Q: What does HSE06 give for lanthanum incorporated on the zirconium sublattice in monoclinic O₂Zr [P2₁/c] (charge 0, spin 1/2, about C1 symmetry, nucleus: Zr with 7 O at 2.03 to 2.47 Å, 2.05 Å from the atom with the most spin) (remark: a lower, rearranged state exists; the isotropic part lacks core polarization)?
A: The axial hyperfine parameter b of ⁹¹Zr (defined by A∥ = a + 2b) is 0.85 MHz.

Q: What does DD-PBE0 on HSE06 geometries give for La on Hf's site in HfZrO4 [Pc] (polar orthorhombic phase, Hf and Zr in alternate (001) planes, charge +2, spin 3/2, about C1 symmetry, nucleus: Zr with 7 O at 2.03 to 2.28 Å, 7.65 Å from the atom with the most spin) (remark: a lower, rearranged state exists; the defect's images may have set the spin's place; the isotropic part lacks core polarization)?
A: The axial hyperfine parameter b of ⁹¹Zr (defined by A∥ = a + 2b) is -1.87 MHz.